DFT results

5-layer stack of BN in Ab Bc Cb Ac Cb stacking, stacking listed bottom to top, anions in uppercase by rev-vdW-DF2 (remark: not checked against measurements) → valence band edge E$_v$ relative to the vacuum above the top surface -5.905 eV, energy of the conduction band bottom with the top-side vacuum level set to zero -1.799 eV